First-principles data

- 2H-SnS$_{2}$ (space group P$\bar{3}$m1): r2SCAN+D3(BJ) ΔE$_{f}$ -0.58 eV/atom; vs expt.: formation enthalpy = -168 kJ/mol (trigonal)